Computed values

Compound  System  Functional  Remark  High-frequency dielectric constant along a  High-frequency relative permittivity ε_∞ in the b direction  High-frequency relative permittivity parallel to the c axis
TiO2 (rutile)  (110) film clamped to the lattice of MoO2, space group Imma, the ideal rutile cell's axes a ≤ b  DFT-PBEsol  the same calculation in PBEsol on the r2SCAN+rVV10 structure missed its lab check  6.37  6.37  8.18